zinc blende mercury selenide (F4̄3m), (111) biaxial strain, ε = -2% by Stillinger-Weber (force field) → E_strained − E_unstrained 6.213 meV atom⁻¹, average in-plane normal stress (+ tensile, − compressive) -1.797 GPa
ZnIn2Se4 (P-42m), +2% biaxial strain in the (001) plane by DFT (r2SCAN) → E_strained − E_unstrained 3.399 meV atom⁻¹, average in-plane normal stress (+ tensile, − compressive) 0.969 GPa
Sc₅C₃N (P6₃mc), sheared by +1.5% between the [0001] and [11̄00] axes by DFT (r2SCAN) → E_strained − E_unstrained 0.490 meV atom⁻¹, tangential stress 0.681 GPa
HfSiC₂ (Pmc2₁), (001) biaxial strain, ε = -2.4% by PET-OMAD-S (machine-learned potential) → E_strained − E_unstrained 17.52 meV atom⁻¹, average in-plane normal stress (+ tensile, − compressive) -9.012 GPa
InN (F-43m), +1.6% biaxial strain in the (001) plane by AM05 → E_strained − E_unstrained 3.190 meV atom⁻¹, average in-plane normal stress (+ tensile, − compressive) 1.934 GPa
L12 Fe₃Ge, (001) biaxial strain, ε = -0.8% by SevenNet-l3i5 (machine-learned potential) → E_strained − E_unstrained 0.618 meV atom⁻¹, average in-plane normal stress (+ tensile, − compressive) -1.036 GPa
NiAs-type MgSe (P63/mmc), +3% biaxial strain in the (0001) plane, other dimensions held by MACE-MPA-0 (machine-learned potential) → E_strained − E_unstrained 17.12 meV atom⁻¹, average in-plane normal stress (+ tensile, − compressive) 4.079 GPa
cesium strontium cadmium chloride Cs₂SrCdCl₆ (Fm3̄m), (110)-plane biaxial strain: +1.6%, cell clamped out of plane by mBEEF → E_strained − E_unstrained 2.417 meV atom⁻¹, average in-plane normal stress (+ tensile, − compressive) 0.930 GPa
strontium yttrium fluoride SrY₂F₈ (C2/m), -0.5% [001] uniaxial strain by rev-vdW-DF2 → E_strained − E_unstrained 0.138 meV atom⁻¹, stress along the uniaxial loading direction (positive for tension) -0.676 GPa
Eu₂O₂Se (P3̄m1), uniaxially strained by -3% along [112̄0], zero transverse strain by SevenNet-l3i5 (machine-learned potential) → E_strained − E_unstrained 5.917 meV atom⁻¹, stress along the uniaxial loading direction (positive for tension) -3.317 GPa
CuAu-type copper indium diselenide, (001) biaxial strain, ε = -1.5% by DFT (r2SCAN) → E_strained − E_unstrained 2.299 meV atom⁻¹, average in-plane normal stress (+ tensile, − compressive) -1.004 GPa
diamond (carbon), +2.4% [111] uniaxial strain by DFT-LDA → E_strained − E_unstrained 11.54 meV atom⁻¹, stress along the uniaxial loading direction (positive for tension) 27.74 GPa
Ce2N2Se (P-3m1), -3% biaxial strain in the (0001) plane, other dimensions held by DFT (PBEsol) → E_strained − E_unstrained 33.77 meV atom⁻¹, average in-plane normal stress (+ tensile, − compressive) -10.45 GPa
stannite Cu₂CdSnTe₄, -0.8% [001] uniaxial strain by r²SCAN+rVV10 → E_strained − E_unstrained 0.208 meV atom⁻¹, stress along the uniaxial loading direction (positive for tension) -0.279 GPa
ordered Ge₀.₂₅Si₀.₇₅ (P3m1), (0001)-plane biaxial strain: +2.4%, cell clamped out of plane by GFN1-xTB (tight binding) → E_strained − E_unstrained 14.49 meV atom⁻¹, average in-plane normal stress (+ tensile, − compressive) 3.977 GPa
rock-salt InAs (Fm-3m), -4.5% uniaxial strain along [110], other dimensions held by OFR2 (remark: doubtful) → E_strained − E_unstrained 19.79 meV atom⁻¹